At the DFT (r2SCAN) level, orthorhombic LuMgNO (#51) shows a volume of 14 Å³ per atom.

According to PET-OMAD-S (machine-learned potential), cubic CuRu₂W (#225) has a volume of 14 Å³ per atom.